Simulation summary

HSE06 ΔSCF on r2SCAN+rVV10 geometries gives an F atom (bonded to Si, and to Hf of the surface) of intact adsorbed SiMe3F on surface-hydroxylated m-HfO2(-111) (2.3 OH_t and 2.3 OH_br per nm²) (0.76 nm⁻² coverage) (remark: not checked against measurements; at best metastable, as a reacted form is lower) a core-level F 1s binding-energy shift (relative to F bonded to Si in gaseous SiMe3F) of 0.38 eV.
r2SCAN predicts that a Ga atom (bonded to 4 O; 3.30 Å from the defect) at an O vacancy (charge +2; the missing O was bonded to 1 In, 1 Ga and 1 Zn; nearest metals In at 2.1 Å, Ga at 2.1 Å, Zn at 2.4 Å, In at 3.2 Å and Ga at 3.3 Å) in amorphous In-Ga-Zn-O (In:Ga:Zn = 3:1:1) (remark: not checked against measurements; a learned potential made the glass; without the cell's charged background, about 0.2 eV higher per unit of positive charge; with the core hole its sign may differ) has an initial-state Ga 1s binding-energy shift (relative to its element's mean in the defect-free film) of 0.08 eV and an initial-state Ga 1s binding-energy shift (relative to the same atom without the defect) of 0.08 eV.
r2SCAN with half a core hole predicts that an O atom (neighbours Ga at 1.87 Å (which has 4 O), Ga at 2.06 Å (5 O), In at 2.12 Å (6 O)) in amorphous In-Ga oxide (In:Ga = 1:5) (defect-free, quenched sample 4, 1 eV broadening, energy scale calibrated to ZnO's measured peak) (remark: such values missed their lab check; a learned potential made the glass) has an onset of the O K-edge absorption (where the cross-section reaches 0.25 Mb) of 531.80 eV, a centroid of the O K-edge absorption (over 528 to 548 eV) of 538.79 eV, a peak energy of the O K-edge absorption (1st of 3 peaks) of 534.1 eV, a peak energy of the O K-edge absorption (2nd of 3 peaks) of 537.6 eV and a peak energy of the O K-edge absorption (3rd of 3 peaks) of 540.4 eV.
r2SCAN with half a core hole gives an O atom (neighbours Zn at 2.04 Å (which has 5 O), In at 2.07 Å (4 O), In at 2.12 Å (5 O), Zn at 2.14 Å (5 O); 2.73 Å from the defect) at an O vacancy (charge 0; the missing O was bonded to 2 In and 1 Zn; nearest metals In at 1.7 Å, In at 2.2 Å, Zn at 2.4 Å, In at 3.0 Å and In at 3.1 Å) in amorphous In-Ga-Zn-O (In:Ga:Zn = 2:1:3) (spectral broadening 1 eV, measured ZnO peak used as the energy calibration standard) (remark: such values missed their lab check; a learned potential made the glass) an onset of the O K-edge absorption (where the cross-section reaches 0.25 Mb) of 530.78 eV, a centroid of the O K-edge absorption (over 528 to 548 eV) of 538.50 eV, a peak energy of the O K-edge absorption (1st of 3 peaks) of 533.3 eV, a peak energy of the O K-edge absorption (2nd of 3 peaks) of 535.1 eV and a peak energy of the O K-edge absorption (3rd of 3 peaks) of 537.6 eV.
r2SCAN gives the complex formed by carbon replacing oxygen and lithium replacing gallium (CO–LiGa) in β-gallium oxide (C2/m) (charge +2, at a 6-fold site of Ga, 3-fold site of O and a 4-fold site of O, C1 symmetry, local vibrational mode: the 2nd highest of 3, mainly a stretch of O-C) (remark: its lab check passed, but had no case like this; the structure may be metastable in r2SCAN) an isotope shift of the harmonic wavenumber (¹³C in place of ¹²C at the defect's C) of -29.3 cm-1 and an isotope shift of the harmonic wavenumber (¹⁸O in place of ¹⁶O at an O 1.30 Å from the defect's C) of -21.8 cm-1.
r2SCAN gives Ga on Hf's site in HfN (Fm-3m) (rich limits set by the pure elements or spontaneous vacancies, ignoring other compounds) (remark: not checked against measurements) a solution energy (Hf-rich, Ga from bulk Ga) of 3.92 eV and a solution energy (N-rich, Ga from bulk Ga) of 3.03 eV.
HISS predicts that nitrogen replacing oxygen (NO) in HZO (Pc) (O site, 2 Hf + 2 Zr neighbours at a mean 2.19 Å, net moment 0 μB at charge +7 and 1 μB at charge +6, metastable form at charge +6) (remark: it has rearranged away from the named sites; one charge is never the lowest (negative U); an unsure charge correction; a lower structure may be missing) has a mass-weighted displacement ΔQ between the charge states (+7/+6) of 2.56 amu^½ Å and a largest displacement of an atom between the charge states (+7/+6) of 0.24 Å.
ωB97X-D3(BJ) gives the gas-phase protolysis SiHCl3 + PH3 → PH2SiCl3 + H2 a Si-P distance (new bond in the first product) of 2.21 Å, a Si-P Mayer bond order (new bond in the first product) of 1.11, a Hirshfeld charge on the Si in the first product of 0.29 e, a H-H distance (new bond in the second product) of 0.76 Å and a H-H Mayer bond order (new bond in the second product) of 1.00.
r2SCAN-D4/SMD//B3LYP-D4 gives the aqueous cleavage of the Zr-O bond of Zr(OH)3-OZr(OH)3 (a cluster model of ZrO2) by HF2⁻ (3 further explicit waters, etchant at 1 mol/L, an alternative to the lowest path found, a path on which the metal first binds the new group) (remark: this method missed its lab check; the metal has fewer neighbors than in many solids, so may react far more easily than its film; the metal may hold too few waters; ωB97M-V's barriers on metals are below measured ones; forms with a further bridge, which can be much lower, were left out) a Gibbs energy barrier at 25 °C (largest rise from the reactants or any minimum reached first) of 42.8 kJ/mol.
r2SCAN with a full core hole gives an O atom (neighbours Zn at 1.95 Å (which has 4 O), Zn at 2.00 Å (4 O), In at 2.06 Å (6 O), In at 2.31 Å (5 O)) in amorphous In-Zn oxide (In:Zn = 1:2) (defect-free, quenched sample 1, 1 eV broadening, energy scale calibrated to ZnO's measured peak) (remark: such values missed their lab check; a learned potential made the glass) an onset of the O K-edge absorption (where the cross-section reaches 0.25 Mb) of 531.45 eV, a centroid of the O K-edge absorption (over 528 to 548 eV) of 538.68 eV, a peak energy of the O K-edge absorption (1st of 2 peaks) of 533.0 eV and a peak energy of the O K-edge absorption (2nd of 2 peaks) of 539.8 eV.
DD-r2SCAN predicts that a vacancy of W in 2H-WS2 (P63/mmc) (net spin 0 μB at charge 0 and 1 μB at charge -1) has a mass-weighted displacement ΔQ between the charge states (0/-1) of 1.54 amu^½ Å and a largest displacement of an atom between the charge states (0/-1) of 0.06 Å.
r2SCAN ΔSCF on r2SCAN+rVV10 geometries predicts that a C atom (in C5MoO5; bonded to O and Mo) of reacted Mo(CO)6 (split into C5MoO5 (on Pt) and CO (on Pt)) on clean (111) surface of platinum (0.94 nm⁻² coverage) (remark: not checked against measurements; other products may be lower) has an initial-state part of the C 1s shift (relative to C bonded to O and Mo in gaseous hexacarbonylmolybdenum, after adding the adsorbate-free surface's work function) of 0.89 eV.